DFT results

According to r²SCAN+U, InScMn₂O₆ in R3 has a hole mass (in the ab plane) of 1.1 m_e and a hole mass (along c) of 1.5 m_e.

At the DFT (r2SCAN) level, MnSrS₂ in P2₁/c shows a hole mass (along b) of 0.87 m_e, a hole mass (at 7° from the normal to the ab plane) of 4.3 m_e and a hole mass (at 7° from a) of 22 m_e.